Computed values

[r2SCAN+rVV10] bare Ir(111) slab, N atom (in N2; bonded to N, and to Ir of the surface) of reacted N2O (split into N2 (on Ir) and O (on Ir)), adsorbate coverage of 0.98 per nm² (remark: other products may be lower): d_N-N = 1.11 Å, interatomic distance of the N-Ir bond (adsorbate to substrate) = 1.93 Å, height relative to the topmost heavy atom of the surface before adsorption = 2.1 Å
[PBEsol at r2SCAN's lattice] hexagonal gallium(III) nitride, complex of a Si atom occupying a Ga lattice site and the N self-interstitial, q = 0, point group Cs: d(N–N) at the defect = 1.434 Å, minimum Si-N bond distance at the defect site = 1.674 Å
[r2SCAN+rVV10] bare Mo(110) slab, N atom (bonded to N, and to 3 Mo of the surface) of intact adsorbed N2O, adsorbate coverage of 0.89 per nm² (remark: at best metastable, as a reacted form is lower): d_N-N = 1.37 Å, shortest adsorbate–surface N–Mo distance = 2.08 Å, longest N–Mo(surf) bond length = 2.26 Å, height relative to the topmost heavy atom of the surface before adsorption = 1.3 Å
[r2SCAN+rVV10] bare Ru(0001) slab, N atom (in N2; bonded to N, and to Ru of the surface) of reacted N2O (split into N2 (on Ru) and O (on Ru)), adsorbate coverage of 0.99 per nm² (remark: other products may be lower): d_N-N = 1.11 Å, interatomic distance of the N-Ru bond (adsorbate to substrate) = 1.98 Å, height relative to the topmost heavy atom of the surface before adsorption = 2.1 Å
[HSE06 at r2SCAN's lattice] baddeleyite-type hafnium dioxide, complex of a N atom occupying an O lattice site and a N atom occupying an O lattice site, charge state +4, 3-fold coordinated O site, C1 symmetry: d(N–N) at the defect = 1.104 Å